Calculated properties

| Compound | Space group | Case | Theory | Remark | Result |
|---|---|---|---|---|---|
| Mo-Fe compound MoFe<sub>4</sub> | #2 | - | r²SCAN+rVV10 | doubtful | net moment 1.79 μB/atom |
| H<sub>6</sub>AlO<sub>4</sub>Br | #15 | bromine-site chlorine, 1 of 4 replaced | PBEsol | doubtful: the cell isn't fully relaxed | substitution energy -0.27 eV |
| Au-Cu compound Au<sub>4</sub>Cu | #139 | - | PBEsol | - | lowest optical phonon at the zone centre (negative if imaginary) 49.13 cm⁻¹ |
| Au-Cu-In compound Au<sub>2</sub>Cu<sub>3</sub>In | #189 | (10-10) surface, 12.7-Å-thick slab | PBEsol | doubtful: the cells may differ in a second way, such as a distortion that only some of them made, so their differences needn't come from the stated change | density of states within about 0.2 eV of the Fermi level 0.324 states/eV per atom |
| Nb2WMo6 | C2/m | (110) surface, 8.4 Å film | r²SCAN+SOC | doubtful: it includes the strain energy of another functional's geometry | surface energy 3.30 J/m2 |
| niobium iridium aluminum silicide (NbIr<sub>3</sub>AlSi) | #139 | - | MACE-MPA-0 (machine-learned potential) | - | energy of formation -0.71 eV/atom |
| SrMg2Au4Al | R-3m | - | r²SCAN | - | calculated band gap 0.00 eV |
| FeGeO3 clinopyroxene | C2/c | (001) surface, 10.0 Å film | r²SCAN+rVV10 | - | ionization energy 4.64 eV |